Computed values

Calculations on Hf0.5Zr0.5O2:Sc (Pca2₁, 12.5% cation-site substitution, 3.12% of O sites vacant for charge balance) ((001) film, in-plane biaxial strain 0%, a single quasi-random Hf14Zr14Sc4O62 configuration, best (lowest) unconstrained path found for reversing P in 32 f.u.) with HSE06 on r2SCAN+rVV10 geometries yield a computed band gap (at the transition state) of 5.43 eV.

With HSE06 ΔSCF on r2SCAN+rVV10 geometries, we obtain for an O atom (bonded to C, and to Hf of the surface; accepting an H bond from O) of intact adsorbed 2,2,6,6-tetramethyl-3,5-heptanedione (enol) on hydroxylated (-111) surface of monoclinic HfO2 with 2.3 terminal and 2.3 bridging OH groups per nm² (coverage = 0.57/nm2) (remark: its lab check passed, but had no case like this; at best metastable, as a reacted form is lower) a core-level O 1s binding energy (from the vacuum level of the adsorbate-free surface, calibrated to one measured line) of 537.32 eV and a core-level O 1s binding-energy shift (relative to the substrate's own line) of 2.13 eV.

Calculations on the reaction Ga-O + HBr → Ga-Br + H-O of one molecule with one Ga-O bond in amorphous phase of Ga2O3 (attack on Ga bonded to 4 O, cleaving one typical 1.84 Å bond to O that links 3 Ga, at 114° and 114° to that bond) with PBE0-D3(BJ) on r2SCAN+rVV10 geometries (remark: a learned potential made the glass) yield a computed gap of the cell at Γ (before the molecule comes) of 4.52 eV.

Calculations on an O atom (bonded to 3 Ga at 1.85 to 1.98 Å) in amorphous 1:4:1 indium-gallium-zinc oxide (pristine structure from quench run 8) with HSE06 on r2SCAN geometries (remark: such values missed their lab check; a learned potential made the glass) yield a quadrupole coupling C_Q of ¹⁷O of 6.23 MHz.

Calculations on an O atom (bonded to 1 Ga and 2 Zn; to 1 Ga and 3 Zn without the defect; 3.26 Å from the defect) at interstitial H (charge -1; as H on metal; nearest metals Zn at 1.7 Å, Zn at 1.7 Å, Ga at 2.9 Å, Zn at 3.1 Å and Ga at 3.4 Å) in amorphous 1:3:6 indium-gallium-zinc oxide with LAK on r2SCAN geometries (remark: such values missed their lab check; a learned potential made the glass; usually not the lowest form at this charge) yield a quadrupole coupling C_Q of ¹⁷O of 4.41 MHz.

With PBEsol, we obtain for randomly placed Hf atoms on Al sites in RuAl in Pm-3m (2.8 per 100 lattice sites, or 6% of the Al sites) a root-mean-square displacement of the atoms from their lattice sites of 0.04 Å and a largest principal strain against the perfect crystal at equal volume (in any cell, uncertain by up to 2 points) of 0.2 %.

With r2SCAN+rVV10, we obtain for hydroxylated MgO(111), with 13.1 bridging OH per nm², after adsorbing 8.7 HCl per nm² (0.92 nm² cell) (remark: a rebuilt layer, which a real surface needn't reach; from a provisional projection) a mean ICOHP of the intact back bonds to O before the modification (surface Mg bonded to 1 Cl of the added atoms) of -1.42 eV and a mean ICOHP of the intact back bonds to O after the modification (surface Mg bonded to 1 Cl of the added atoms) of -1.39 eV.

With HSE06, we obtain for interstitial H near the interface of HfO2 on Ge(001) (0.1 Å into the Ge from interface 2, the lower (001) face of Ge against HfO2, bonded to 1 O at charge +1, bonded to 1 O at charge -1) (remark: one site in one model; a metastable level; includes a wider rearrangement of the stack; the H stays a proton, with its electrons on the stack's own atoms; this method missed its lab check) a transition level above valence band of Ge (0/-1) of 0.39 eV, a transition level below conduction band of Ge (0/-1) of 0.28 eV, a transition level above valence band of amorphous HfO2 (0/-1) of 2.18 eV and a transition level below conduction band of amorphous HfO2 (0/-1) of 3.38 eV.

Calculations on a Zn atom (neighbours O at 1.83, 1.83 and 2.00 Å; nearest metal Zn at 2.98 Å; 2.14 Å from the defect) at an O vacancy (charge +2; the missing O was bonded to 1 In and 3 Zn; nearest metals Zn at 2.1 Å, Zn at 2.3 Å, In at 2.6 Å, Zn at 2.9 Å and Zn at 2.9 Å) in amorphous In-Zn oxide (In:Zn = 1:2) with r2SCAN ΔSCF (remark: not checked against measurements; a learned potential made the glass; without the cell's charged background, about 0.2 eV higher per unit of positive charge) yield a core-level Zn 2p binding-energy shift (relative to its element's mean in the defect-free film) of 0.82 eV.

Calculations on an O atom (bonded to Ru, and to 2 In of the surface) of intact adsorbed RuO4 on pristine In0.5Ga0.5As(110) (coverage = 0.69/nm2) with r2SCAN on r2SCAN+rVV10 geometries (remark: the alloy is an ordered stand-in; a bond of the surface opens; less sure, as electrons probably drifted into a level that the hole pulls down) yield a Bader charge of O (with the core hole, counting its charge) of -0.73 e and an adsorbate's gain of Bader electrons with the core hole (which overstates the charge transfer) of 0.64.

With PBEsol, we obtain for the band of the W-O stretch of O bonded to Mo and W (mixed with the Mo-O stretch of O bonded to Mo and W; one mode per cell) at the reacting site after the step MoOCl4 → MoOCl3* + Cl* on bare W(110) (1.1 nm² cell) (remark: not checked against measurements; the product may have lower forms) an infrared intensity (per cell, field normal to the surface) of 6.3 km/mol.

Calculations on a C atom (in C9H17N2O3Ti; bonded to H and 2 C; C-C 1.34 to 1.49 Å) of the adsorbed product of the step O-Ti(C5H5)(NMe2)2* + O3 → O-Ti(NMe2)2(C5H5O3)* (earlier: TiCp(NMe2)3 binds at O-H and loses NMe2 as HNMe2) on (101)-oriented α-cristobalite SiO2 with a single-silanol surface concentration of 4.9 × 10¹⁴ cm⁻² (coverage = 0.61/nm2) with PBEsol ΔSCF on r2SCAN+rVV10 geometries (remark: not checked against measurements; the product may have lower forms) yield a core-level C 1s binding-energy shift (relative to C bonded to H, 2 C and Ti in gaseous TiCp(NMe2)3) of -0.09 eV.

Calculations on an O vacancy near the interface of SiO2 on Si-strained Si0.75Ge0.25(001) (5.7 Å into the amorphous SiO2 from interface 1, total charge 0, reaction: Si-Si + HF → Si-F + H-Si) with r2SCAN+rVV10 (remark: one path at one site in one model; the reactants have a lower arrangement; not checked against measurements) yield an energy of the initial state relative to the neutral site alone and HF in the gas of -0.21 eV.

With rev-vdW-DF2, we obtain for atomic F on the Si/Ti-terminated C54-TiSi2(131) surface (axes a < b < c, the most weakly bound atom of an adsorbed layer of 9.5 F atoms/nm² (7 per cell), with the others left on the surface, most stable site) (remark: metastable, as a structure with a displaced host atom lies lower) a largest displacement of a host atom (in the cell, from all its F atoms together) of 0.30 Å and a strain energy of the host lattice (in the cell, from all its F atoms together) of 0.98 eV.

Calculations on one triplet O2 molecule in amorphous phase of As2Se3 (diffusion bottleneck in a single cell, its center 2.22 Å from the closest atom of the guest-free glass, closest contact d(O–As) = 2.83 Å) with transition-state theory on r2SCAN+rVV10 (remark: not checked against measurements; a learned potential made the glass; the search can miss sites where the gas takes an electron or reacts; what the saddle joins is unconfirmed; one of the path's saddles is unconfirmed, so the barrier may be too low; the top is approximate, as no saddle converged; uncertain by an order of magnitude or more; a real film may be far more permeable) yield a log10 of the permeability in mol/(m s Pa) (that cell's, dilute gas, 25 °C) of -25.0, a log10 of the permeability in mol/(m s Pa) (that cell's, dilute gas, 200 °C) of -21.2 and a log10 of the permeability in mol/(m s Pa) (that cell's, dilute gas, 400 °C) of -19.2.

Calculations on one Cl atom captured by the Ni monovacancy in Ni2Si in Pnma (energetically preferred Ni site, 8 Ni in the coordination shell of Cl, a single Si transferred to the Ni sublattice from its normal position) with r²SCAN yield a Bader charge of Cl of -0.61 e and a Bader volume of Cl of 13.7 Å³.

Calculations on an O atom (neighbours In at 2.09 Å (which has 5 O), In at 2.18 Å (5 O), In at 2.25 Å (5 O), In at 2.35 Å (5 O); 2.8 Å from the defect) at interstitial H (charge -1; as H on metal; nearest metals In at 1.9 Å, In at 2.2 Å, Ga at 2.9 Å, Zn at 2.9 Å and In at 3.1 Å) in amorphous 10:1:1 indium-gallium-zinc oxide with r²SCAN (remark: such values missed their lab check; a learned potential made the glass; usually not the lowest form at this charge) yield a quadrupole coupling C_Q of ¹⁷O of 2.15 MHz and a field-gradient asymmetry η of 0.75.

Calculations on the surface step Pt(CH3)2(CO)2* + O* → Pt(CH3)2(CO)* + CO2* on the (111) face of platinum with harmonic transition-state theory on rev-vdW-DF2 (remark: this method missed its lab check on barriers) yield a log10 of the forward rate constant in s⁻¹ (200 °C, per site at unit coverages) of 2.1, a log10 of the forward rate constant in s⁻¹ (300 °C, per site at unit coverages) of 4.1, a log10 of the forward rate constant in s⁻¹ (400 °C, per site at unit coverages) of 5.4 and a log10 of the backward rate constant in s⁻¹ (300 °C, per site at unit coverages) of -1.9.

Calculations on B migration by the interstitial mechanism in Mo3Si in Pm-3n (at the highest saddle for diffusion in three dimensions, B next to 1 Si and 4 Mo) with r²SCAN yield a shortest B-Si distance of 1.95 Å, a shortest B-Mo distance of 1.97 Å, a distance of B from the nearest ideal Mo site of 1.52 Å and a length of B's hop of 1.27 Å.

Calculations on interstitial hydrogen near the interface between amorphous Al2O3 and monolayer MoS2 (0.4 Å into the monolayer MoS2 from interface 2, bonded to 1 O at charge +1, bonded to 1 Al at charge -1, Fermi level at the VBM of monolayer MoS2, against H2 molecules) with HSE06+D3(BJ) (remark: one site in one model; not checked against measurements) yield a formation energy (charge 0) of 1.40 eV.

Calculations on Mg substituting for Si at the 90° Si-core basal Shockley partial in SiC in P6_3mc (4H polytype, Burgers vector 1/3⟨1-100⟩, line along ⟨11-20⟩, glide plane (0001), core structure: glide set, with the single-period reconstruction, one defect per 12.3 Å of line) with HSE06 on r2SCAN geometries (remark: not checked against measurements) yield a transition level above the bulk valence band (0/-1, in the bulk) of 0.68 eV and a transition level above the bulk valence band (-1/-2, in the bulk) of 1.15 eV.

Calculations on an interstitial Li atom in ordered Mg0.75Cd0.25Te in P-43m (chemically ordered alloy) with r2SCAN+rVV10 yield a Bader charge of the Li atom (defect charge +1) of 0.88 e.

With r2SCAN-D4/SMD//B3LYP-D4 with no outer waters, we obtain for the aqueous conversion of [La(C2H4NO2)(OH)(H2O)7]⁺ (tricapped trigonal prismatic, singlet, ligand bound by 1 carboxyl O) to [La(C2H4NO2)(OH)(H2O)3]⁺ (octahedral, singlet, ligand bound by 1 amine N and 1 carboxyl O) (balanced by liquid water; ligand, in any protonation state: glycinate) (remark: not checked against measurements) a standard Gibbs energy change at 25 °C of 7.0 kJ/mol.

Calculations on the H-transfer step from adsorbed Rh(CH2CHCH2)3 to the Rh(100) surface, Rh(CH2CHCH2)3* → Rh(CH2CHCH2)2(CH2CHCH)* + H* with rev-vdW-DF2 (remark: this method puts whole depositions too far uphill; a bond is so stretched that an adsorbate may be little more than its pieces) yield a reaction energy (each species adsorbed separately) of -0.49 eV.

With optB88-vdW//rev-vdW-DF2, we obtain for SiF2I(ads) → SiF2(ads) + I(ads) on CoSi2(110) with mixed Co/Si termination (remark: the same calculation in rev-vdW-DF2 missed its lab check) an activation barrier from the adsorbed reactant of 0.12 eV.

With HSE06, we obtain for a defect pair of a Mn substitutional on Ga and a N vacancy in wurtzite GaN (most stable geometry for each charge state) (remark: a charge isn't stable at this strain; not checked against measurements) a transition level above the valence band top at a hydrostatic volume change of +1.5% (0/-1) of 3.125 eV and a transition level above the valence band top at +2% biaxial strain in the (001) plane (0/-1) of 3.055 eV.

Calculations on the reaction Si2Cl6* → 2 SiCl3* on Si-terminated PtSi(011) (axes b < a < c) precovered with 5.7 Cl per nm² (1.58 nm² cell) with rev-vdW-DF2 (remark: this method missed its lab check on clean surfaces' barriers; the layer rearranges into a higher form than its reference, and a lower one may exist; a lower path, on which other bonds change too, may exist; the clean surface's value is doubtful; it binds differently on the clean surface) yield an energy of the transition state less that on the clean surface, both relative to the gas of 3.41 eV.

Calculations on a defect pair of a Si substitutional on Hf and a W substitutional on Hf in ordered Hf0.5Zr0.5O2 in Pc (polar orthorhombic phase, Hf and Zr in alternate (001) planes, charge +1, spin 1/2, about C1 symmetry, nucleus: O with 1 W at 2.08 Å and 2 Zr at 2.11 to 2.17 Å, 2.08 Å from the atom with the most spin) with r2SCAN on HSE06 geometries yield a quadrupole coupling eQVzz/h of ¹⁷O of -1.61 MHz and a net spin on the atom (in its Voronoi cell) of 0.041 electrons.

Calculations on a defect pair of a Cl substitutional on O and an interstitial H atom in monoclinic ZrO2 in P2_1/c (charge +1, spin 1/2, on the O site with 3 Zr at a mean 2.09 Å, about C1 symmetry, nucleus: H with 1 O at 0.97 Å and 1 Zr at 2.39 Å, part of the defect, 2.7 Å from the atom with the most spin) with r2SCAN on HSE06 geometries (remark: this charge is never the stable one) yield an isotropic ¹H hyperfine coupling a of 2.38 MHz, an axial ¹H hyperfine coupling b (A∥ = a + 2b) of 2.58 MHz and a net spin on the atom (in its Voronoi cell) of 0.033 electrons.

Calculations on Re on Ta's site at the 1/2⟨111⟩ edge dislocation in Ta in Im-3m (Burgers vector 1/2⟨111⟩, line along ⟨112⟩, glide plane (110), one defect per 8.0 Å of line) with PBEsol (remark: the same calculation in r2SCAN missed its lab check) yield a binding energy to the dislocation (positive if they attract) of 0.07 eV.

Calculations on a W substitutional on In in InGaZnO4 in P2/m (Ga and Zn ordered in rows, charge +1, spin 1, on the In site with 6 O at a mean 2.19 Å, about C2h symmetry, nucleus: W with 6 O at 2.02 to 2.13 Å, part of the defect and with the most spin) with HSE06 (remark: transition-metal guests' couplings missed their lab check; sensitive to the k-mesh; much of the isotropic part may be the PAW potential's error; the PAW potential made test molecules' isotropic parts too large; rough, as it's sensitive to the k-mesh; the orbital term is left out, and may be large; the isotropic part lacks core polarization; in a test radical the isotropic part was over 25% off the all-electron value) yield a principal ¹⁸³W hyperfine value (smallest in size) of -76.8 MHz, a principal ¹⁸³W hyperfine value (middle in size) of -124 MHz and a principal ¹⁸³W hyperfine value (largest in size) of -129 MHz.

With CCSD(T)//ωB97X-D3(BJ), we obtain for the gas-phase ligand exchange CrO2Cl2 + SiH(CH3)3 → CrH(O)2Cl + SiCl(CH3)3 (remark: not checked against measurements; its basis overbinds saddles with such heavy atoms, so the barrier is probably too low) an activation enthalpy at 298 K (from separated reactants, singlet path) of 61.3 kJ/mol.